Simulation summary

## V_O complex with 2 N replacing 2 neighboring O, near the a-HfO2/a-InGaZn4O7 interface, at a depth of 0.6 Å in amorphous InGaZn4O7 from interface 1
DFT-r2SCAN results
remark: one site in one model; the glass itself may hold the carrier; the defect moves or rebonds away from this site; includes a wider rearrangement of the stack; the same calculation in HSE06 missed its lab check
transition level above valence band of amorphous InGaZn4O7 (+4/+2): 0.10 eV

## near-interfacial V_O defect with one N atom added, a-Al2O3 on a-InGaZn4O7, at a depth of 1.0 Å in amorphous InGaZn4O7 from interface 1
DFT-HSE06 results
remark: one site in one model; the glass itself may hold the carrier; includes a wider rearrangement of the stack; this method missed its lab check
transition level above valence band of amorphous InGaZn4O7 (+3/+2): 0.94 eV